Calculated properties

Formula, Space group, Theory, Result
KAgTe₂, P4/mbm, HSEsol, cell volume per atom 33.0 Å^3/atom
CrTiCl₃F₃, C2/c, r²SCAN+U, D_calc 2.50 g/cm^3
K₂NaOsO₆, Fmm2, DFT (r2SCAN), calculated Eg^dir 1.42 eV
Rb₂Mn₆CuP₅, I4mm, DFT (r2SCAN), D_calc 4.11 g/cm^3; energy above the lowest-energy combination of other phases 7 meV per atom; cohesive energy (E_coh) 3.53 eV per atom; DOS at EF 0.36 per eV per atom
MnPtZn, P6₃/mmc, DFT (r2SCAN), calculated energy band gap 0.00 eV
Al(OH)₃, P31m, r²SCAN+rVV10, net magnetic moment μ 0.00 Bohr magnetons per atom
Hg₂As₂PI, C2/c, DD-RSH-CAM with spin-orbit coupling, calculated energy band gap 1.41 eV
La3InB, Pm-3m, DFT (r2SCAN), net magnetic moment μ 0.00 Bohr magnetons per atom